First-principles data

Compound & Method & Remark & Result \\
\hline
Ca substituting for W in free-standing monolayer 2H-WSe$_{2}$ & DFT-HSE06 & not checked against measurements & defect formation energy at q = 0 with bulk fcc Ca and bcc W reservoirs 2.21 eV \\
substitutional Fe on the N site (Fe_N) in freestanding monolayer h-BN & DFT-HSE06 & depends on the cell's size; a hybrid suits the metal reservoir poorly; not checked against measurements & formation energy when neutral (from bcc Fe and N2 gas) 8.81 eV \\
a vacancy of Pt beside an adatom of H in free-standing monolayer 1T-PtSe2 & DFT-HSE06 & depends on the cell's size; the same atoms are lower as another defect; a hybrid suits the metal reservoir poorly; a lower bound, as the guest's own compounds aren't counted; not checked against measurements & E^f(q = 0) at the Pt-rich limit, H chemical potential set by gaseous H$_{2}$ 3.63 eV; E^f(q = 0) at the Se-rich limit, H chemical potential set by gaseous H$_{2}$ 2.08 eV \\